DFT results

Crystal & Space group & System & Functional & Remark & Result \\
\hline
InP & F-43m & intrinsic stacking fault on (111), in a short supercell & HSE06 on r2SCAN geometries & the same calculation in r2SCAN missed its lab check on alloys & planar fault energy 16.4 mJ/m² \\
ZnS & F-43m, No. 216 & extrinsic stacking fault on (111) & r2SCAN & not checked against measurements & planar fault energy 11.8 mJ/m²; unrelaxed fault energy 12.2 mJ/m² \\
InN & P6$_3$mc, No. 186 & inversion domain boundary of the type IDB* on (10-10), stretched by 3% perpendicular to the plane, with the work term for that constant stress included & PBEsol on r2SCAN geometries & not checked against measurements & planar fault energy 166 mJ/m² \\
BeSe & F-43m & intrinsic stacking fault on (111) & LDA on r2SCAN geometries & - & planar fault energy 28.2 mJ/m² \\
InAs & F-43m, No. 216 & inclusion of four hexagonally stacked layers on (111), upper and lower faces combined & LDA on r2SCAN geometries & not checked against measurements & planar fault energy 70.9 mJ/m² \\
ZnTe & F-43m & coherent twin boundary on (111), a rotation twin, under 2% compressive biaxial strain in the plane & HSE06 on r2SCAN geometries & not checked against measurements & planar fault energy 5.7 mJ/m² \\
BN & P63mc & I1 stacking fault on (0001) & HSE06 on r2SCAN geometries & not checked against measurements & planar fault energy -126 mJ/m² \\
Cu$_3$Au & Pm-3m, No. 221 & coherent twin boundary on (111) & LDA on r2SCAN geometries & not checked against measurements & planar fault energy 39.5 mJ/m² \\